Calculated properties

At the DFT (PBE) level, CuInW2O8 [P2, #3] (+2% uniaxial strain along [001]) (remark: doubtful) shows an effective mass of electrons of 1.95 m_e. According to DFT (PBEsol), InAsAlN3 [P21, #4] (remark: doubtful) has an effective mass of electrons of 0.58 m_e. At the mBJ level, GeSi2 [Cm, #8] (remark: doubtful) shows an effective mass of electrons of 0.32 m_e. According to DFT (PBE), TaNbV2O10 [Pm] (-1% uniaxial strain along [010]) has an effective mass of electrons of 2.18 m_e. According to DFT (PBE), BaPbHf2O6 [Pmm2, #25] (+1.6% uniaxial strain along [001]) has an effective mass of electrons of 0.96 m_e. According to DFT (PBEsol), tetragonal strontium magnesium tungstate (-3% biaxial strain in the (001) plane, other dimensions held) has an effective mass of electrons of 1.19 m_e. According to GLLB-SC, BN [P63/mmc] (-0.5% biaxial strain in the (0001) plane) has an effective mass of electrons of 0.72 m_e. At the PBE+D3(BJ) level, CsGaTe2 [C2/c] (-1% biaxial strain in the (010) plane) shows an effective mass of electrons of 0.34 m_e. At the GFN1-xTB (tight binding) level, W3MoSe7Te [Cm, #8] (+1.12% shear strain between [001] and [010]) (remark: doubtful) shows an effective mass of electrons of 0.67 m_e. According to GFN1-xTB (tight binding), W3MoSe8 [Imm2, #44] (-1.5% biaxial strain in the (010) plane) (remark: doubtful) has an effective mass of electrons of 0.59 m_e. At the r2SCAN meta-GGA level, niobium pentoxide [Pbam, #55] (remark: doubtful) shows an effective mass of electrons of 1.06 m_e. Experimentally, Nb2O5 (α) has an electron mass of 4 m_e (oxygen-deficient, n-type, Seebeck effect). At the DFT (PBE) level, Si2GeO6 [C222, #21] (-0.8% uniaxial strain along [100]) shows an effective mass of electrons of 0.54 m_e. At the r2SCAN meta-GGA level, Al4P3As [Amm2, #38] shows an effective mass of electrons of 0.31 m_e. According to GFN1-xTB (tight binding), Ti3SnO8 [C2/m, #12] (-1.2% biaxial strain in the (001) plane) has an effective mass of electrons of 1.13 m_e. At the GLLB-SC level, GeSi5 [Pmma, #51] (remark: doubtful) shows an effective mass of electrons of 0.27 m_e. According to mBJ, lutetium niobate [P-4m2, #115] (at 8 GPa) (remark: doubtful) has an effective mass of electrons of 0.88 m_e.